Simulation summary

orthorhombic AlHf₂Si₃ (No. 38) by r2SCAN => shear modulus 98.5 GPa, Young's modulus (Y) 237 GPa, Poisson's ratio 0.20, crystal density 7.86 g/cm³, bulk modulus 130 GPa, universal anisotropy index A^U 0.41
monoclinic AuNiSe₂ (No. 11) by HSE06 => largest sphere-integrated Ni moment magnitude 1.16 Bohr magnetons
rhombohedral Fe₈MgLa₃ (No. 160) by r2SCAN => avg. Bader vol. (La) 20.9 Å3, avg. Bader vol. (Mg) 6.5 Å3, avg. Bader vol. (Fe) 16.9 Å3
LaCuGa2 (Cmcm) by r2SCAN => reflectivity at 450 nm 57 %, reflectivity at 550 nm 60 %, reflectivity at 633 nm 60 %, reflectivity at 650 nm 59 %